| compound | symmetry | case | method | remark | surface energy [J/m2] |
|---|---|---|---|---|---|
| (110) Hg4SeS3 surface | Pmn2_1 | - | r2SCAN+rVV10 | perhaps lowered by a distortion | 0.3 |
| (10-10) Mg5Te4Se surface | P3m1 | - | r2SCAN+rVV10 | - | 0.4 |
| (001) TeBr surface | C2/m | - | r2SCAN+rVV10 | - | 0.1 |
| (001) InRh4As3 surface | Pm | - | r2SCAN meta-GGA | - | 1.2 |
| (210) Sn2TiO6 surface | P4_2/mnm | - | r2SCAN meta-GGA | may be polar | 1.4 |
| NaBS2 | R-3c | (0001) surface | r2SCAN+rVV10 | - | 0.3 |
| Ti2CrRh | P4/mmm | (100) surface | r2SCAN meta-GGA | - | 2.5 |
| (001) PbLiRbO3 surface | P2_1/m | - | r2SCAN+rVV10 | - | 0.6 |
| KNa2YBr6 | R3 | (0001) surface | r2SCAN+rVV10 | - | 0.2 |
| CsN2 | Immm | (100) surface | r2SCAN meta-GGA | - | 0.2 |
| (11-1) SrLiB3S6 surface | Cc | - | r2SCAN+rVV10 | - | 0.4 |
| Hf2NbIn | Fm-3m | (331) surface | r2SCAN meta-GGA | - | 1.9 |
| dicesium trisulfide (Cs2S3) | Cmc2_1 | (221) face | r2SCAN meta-GGA | - | 0.2 |
| (103) In7Pt2Ca surface | I4/mmm | - | r2SCAN+rVV10 | - | 1.0 |
| Fe3Co | P-6m2 | (10-12) surface | r2SCAN meta-GGA | - | 2.0 |
| Mg2Si5N8 | Cc | (10-1) surface | r2SCAN meta-GGA | may be polar | 2.4 |
| Ti2GeC MAX phase | P63/mmc | (20-21) surface | r2SCAN meta-GGA | - | 2.0 |
| (107) Rh4Ni3 surface | I4/mmm | - | r2SCAN meta-GGA | - | 2.0 |
| (112) Sr2FeC2N2 surface | Ibam | spin-paired calculation | r2SCAN meta-GGA | - | 0.9 |
| Mg5VO6 | C2/m | (10-1) surface | r2SCAN+U | - | 1.1 |
| CsCu2P | I41/amd | (112) surface | r2SCAN+rVV10 | - | 0.7 |
| (211) Pd3CaO4 surface | Pm-3n | alternative termination | r2SCAN meta-GGA | - | 1.8 |
| gallium oxide (Ga2O3) | Cc | (10-1) face | r2SCAN meta-GGA | may be polar | 1.1 |
| (113) Mn6GeSi surface | P4/mmm | - | r2SCAN meta-GGA | - | 1.8 |